Pt3GeBi5 (P31m, #157) was studied in DFT (r2SCAN), where its atomic volume equals 25.4 Å^3/atom.
ordered Ta0.75Nb0.25W (I4mm, #107) was studied in PET-OMat-S (machine-learned potential), where its atomic volume equals 17.1 Å^3/atom.